Formula & Symmetry & Functional & Density of states N(E) averaged over approximately EF ± 0.2 eV [states/eV per atom] \\
\hline
NbSi2 & Cmcm & AM05 & 0.425 \\